Computed values

HSE06 hybrid DFT predicts that a Zn substitutional on Ti in rutile titanium dioxide (charge -1, spin 1/2, about Cs symmetry, nucleus: Ti with 6 O at 1.83 to 2.09 Å, 2.09 Å from the atom with the most spin) (remark: this charge is never the stable one) has a principal value of A(⁴⁷Ti) with the smallest magnitude of 3.06 MHz, an intermediate-magnitude principal value of the ⁴⁷Ti hyperfine tensor of 3.48 MHz, a ⁴⁷Ti hyperfine matrix eigenvalue with the largest absolute value of 3.75 MHz and a core-polarization contribution to the ⁴⁷Ti isotropic hyperfine coupling of -0.94 MHz.
HSE06 hybrid DFT predicts that Ti on Al's site in wurtzite AlN (space group P63mc) (charge 0, spin 1/2, about Cs symmetry, nucleus: Ti with 4 N at 1.96 to 2.06 Å, part of the defect and with the most spin) (remark: transition-metal guests' couplings missed their lab check; much of the isotropic part may be the PAW potential's error; the orbital term is left out, and may be large) has a principal value of A(⁴⁷Ti) with the smallest magnitude of 20.1 MHz, an intermediate-magnitude principal value of the ⁴⁷Ti hyperfine tensor of 20.5 MHz, a ⁴⁷Ti hyperfine matrix eigenvalue with the largest absolute value of 68.7 MHz and a core-polarization contribution to the ⁴⁷Ti isotropic hyperfine coupling of 55.9 MHz.